formula; system; method; remark; mean reaction energy (from zero up to this coverage) [eV]
initially bare Ge(100), with buckled dimers (p(2×2)), after adsorbing 1.6 Br per nm²; reaction 1/2 Br2(g) → Br(surface), 1.28 nm² cell; rev-vdW-DF2//r²SCAN+rVV10; r2SCAN+rVV10 missed its lab check on metals; -1.78
initially clean (100) surface of TiN after 8.4 N per nm² have each been replaced by 3 F; reaction N(surface) + 3/2 F2(g) → 3 F(surface) + 1/2 N2(g), 0.71 nm² slab cell; rev-vdW-DF2//r²SCAN+rVV10; "not checked against measurements; a rebuilt layer, which a real surface needn't reach"; -10.06